At the r²SCAN ΔSCF on r²SCAN+rVV10 geometries level, a surface Ru atom (bonded to 9 Ru, and to O of the adsorbate; 0.1 Å above the adsorbate-free surface's top heavy atom; one of 3 alike) beside adsorbed atomic O on uncovered (0001) face of ruthenium (surface coverage 0.99 nm⁻²) shows a core-level Ru 3d5/2 binding energy (from the Fermi level, calibrated to one measured line) of 279.98 eV, a core-level Ru 3d5/2 binding-energy shift (relative to the substrate's own line) of -0.01 eV, an initial-state part of the Ru 3d5/2 shift (relative to the substrate's own line) of 0.07 eV and a final-state (screening) part of the Ru 3d5/2 shift (relative to the substrate's own line) of -0.08 eV.
At the r²SCAN ΔSCF on r²SCAN+rVV10 geometries level, a surface Ru atom (bonded to 6 Al and 4 Ru, and to C of the adsorbate; 0.1 Å above the adsorbate-free surface's top heavy atom; one of 2 alike) beside reacted HfCp(NMe2)3 (split into C11H22HfN3 (on Al and Ru) and H (on Ru)) on bare RuAl(110) (coverage 1.00 per nm²) (remark: its lab check passed, but had no case like this; its calibration, in a metal, may not carry over; other products may be lower) shows a core-level Ru 3d5/2 binding energy (from the Fermi level, calibrated to one measured line) of 278.59 eV.